Calculated properties

| formula | space group | system | functional | remark | magnetic moment per atom [μB per atom] |
|---|---|---|---|---|---|
| Sc6Ru4FeCo | No. 47 | 1 + 1 superlattice | r²SCAN | - | 0.21 |
| VAu2 | No. 71 | - | r²SCAN | doubtful: it relaxed to a cell whose proportions differ from the given one's by over 8% | 0.75 |
| neptunyl difluoride | - | free-standing 2D crystal | LDA+U | - | 0.20 |
| Ta2MoFe | No. 123 | - | PBEsol | - | 0.12 |
| SrEuCa2Mg2P2As2 | Cm | 1 + 1 superlattice | HSE06 | - | 0.70 |
| Fe2CoNi | No. 47 | - | LDA | - | 1.24 |
| Fe2In | P-3m1 | - | r²SCAN | - | 1.72 |
| NaLiTiCrSe4 | No. 10 | 1 + 1 superlattice | HSE06 | - | 0.50 |
| Ti4CrMoCo2 | No. 123 | 1 + 1 superlattice | MVS | - | 0.32 |
| FeCoNi2 | No. 25 | - | PBEsol | - | 1.36 |
| Co2Ir2Rh | P4/m | 1 + 1 superlattice | PBEsol | - | 0.51 |
| TiWCoCu | No. 6 | - | BEEF-vdW | doubtful | 0.07 |
| MnFeCo6Ga4 | No. 65 | 1 + 1 superlattice | SCAN+rVV10 | - | 0.98 |
| CrIr3 | No. 221 | - | SCAN | - | 0.33 |
| Sc4CoZnAlGa | No. 166 | 2 + 2 superlattice | BEEF-vdW | - | 0.07 |
| FePd5 | No. 65 | - | r²SCAN | - | 0.87 |